compound & symmetry & system & method & result \\
\hline
tetragonal Mg$_4$ZnIn$_5$ & P4/mmm & - & GGA-PBEsol & lattice parameter along the a axis 3.175 angstrom; cell parameter along the c axis 21.70 angstrom; D$_{calc}$ 5.592 g/cm³; mean nearest-neighbour (NN) spacing 3.105 angstrom; shortest nearest-neighbor distance 3.026 angstrom \\
monoclinic Sc$_4$HfTiO$_{10}$ & Cm & neutral O vacancy (V$_\text{O}$) (site 5 of 10), calculated in a cell of 48 atoms & HSE & calculated largest energy gap near the Fermi level 3.822 eV; calculated energy of the lowest unoccupied state relative to the highest occupied state 1.064 eV \\
AuCoO2 & P63/mmc & Pb substituting for Co, 12.5% Pb & r²SCAN & lattice parameter along the a axis 2.950 angstrom; cell parameter along the c axis 12.26 angstrom; average distance from the impurity site to the 6 nearest atoms 2.151 angstrom; change in average atomic volume 5.546 % \\
orthorhombic Co$_3$PdNi & Cmcm & - & GGA-PBEsol & lattice parameter along the a axis 2.535 angstrom; b-axis length 22.32 angstrom; cell parameter along the c axis 4.029 angstrom; D$_{calc}$ 9.960 g/cm³; mean nearest-neighbour (NN) spacing 2.451 angstrom; shortest nearest-neighbor distance 2.426 angstrom \\
orthorhombic TiCo$_6$Al$_5$ & Cmmm & - & SOGGA & calculated electronic band gap 0.00 eV \\
rhombohedral PdNi$_3$GeSi$_3$ & R3 & Pt incorporated on the Pd sublattice (Pt$_\text{Pd}$), substituted fraction x = 1/4 & r²SCAN & electronic DOS in a window of about ±0.4 eV centered on the Fermi energy 0.370 states/eV per atom \\
HfZr5C4 & C2/m & - & GGA-PBEsol & atomic volume 15.1 Å3/atom \\
Al7As3Sb4 & R3m & - & HSE & calculated largest energy gap near the Fermi level 1.138 eV; calculated energy of the lowest unoccupied state relative to the highest occupied state 1.138 eV \\
trigonal MgCd$_7$SSe$_7$ & P3m1 & neutral Se vacancy (V$_\text{Se}$) (site 4 of 7), calculated in a cell of 48 atoms & r²SCAN & calculated largest energy gap near the Fermi level 1.407 eV; calculated energy of the lowest unoccupied state relative to the highest occupied state 1.407 eV \\
orthorhombic SrMg$_5$Zn$_2$ & Immm & Ag incorporated on the Mg sublattice (Ag$_\text{Mg}$) (10-fold site), substituted fraction x = 1/15 & GGA-PBEsol & electronic DOS in a window of about ±0.4 eV centered on the Fermi energy 0.478 states/eV per atom \\
orthorhombic Zn$_4$S$_3$Te & Amm2 & P incorporated on the Te sublattice (P$_\text{Te}$), substituted fraction x = 1/4 & r2SCAN+D3(BJ) & ΔE$_{sub}$ 0.72 eV \\
orthorhombic Ta$_4$NbV$_3$C$_8$ & Pmm2 & B incorporated on the C sublattice (B$_\text{C}$) (site 4 of 6), substituted fraction x = 1/16 & r2SCAN+SOC & ΔE$_{sub}$ 0.28 eV \\